At the HSE06 hybrid DFT level, Ba4CaS5(10-14) surface [R-3m] (terminated by a half layer of CaS over Ba, from the bulk band edges) shows an ionization potential (IP) of 5.0 eV. At the r2SCAN meta-GGA level, MgZr2O5(001) surface [Cmcm] (terminated by a half layer of MgO over O, from the bulk band edges) shows an ionization potential (IP) of 6.4 eV. At the HSE06 hybrid DFT level, Ba2Ge2Te5(010) surface [Pna2_1] (terminated by Te over Ge, Te, Ba, Ba and Te, from the bulk band edges) shows an ionization potential (IP) of 5.0 eV. According to r2SCAN+U, the (11-20) surface of CrVMo2O6 [R3] (ending in O over O and O, from the bulk band edges) has an ionization potential (IP) of 5.2 eV. At the HSE06 hybrid DFT level, the (100) surface of Sr4AlNbO8 [P21/c] (ending in Sr over O, from the bulk band edges) shows an ionization potential (IP) of 4.2 eV. According to HSE06 hybrid DFT, SrZnTeO5(110) surface [C2/c] (terminated by SrO over Zn, from the bulk band edges) has an ionization potential (IP) of 6.8 eV. At the r2SCAN+U level, Bi2InCrO6(10-1) surface [P2_1/c] (terminated by O over O, from the bulk band edges) shows an ionization potential (IP) of 5.0 eV. At the r2SCAN meta-GGA level, Mg3Ta2O8(110) surface [C2/c] (terminated by 2 O over Mg, from the bulk band edges) shows an ionization potential (IP) of 7.5 eV. According to HSE06 hybrid DFT, the (011) facet of BaCuO2(O2) [P-1] (terminated by BaO over O, from the bulk band edges) has an ionization potential (IP) of 5.6 eV. According to HSE06 hybrid DFT, the (001) surface of K3BP2 [C2/c] (ending in K over P, from the bulk band edges) has an ionization potential (IP) of 2.6 eV. According to HSE06 hybrid DFT, InGaN2(101) surface [I-42d] (terminated by a half layer of N over In, from the bulk band edges) has an ionization potential (IP) of 6.0 eV. According to HSE06 hybrid DFT, CdZnSeS(10-12) surface [P3m1] (terminated by a half layer of S over Zn, from the bulk band edges) has an ionization potential (IP) of 7.0 eV.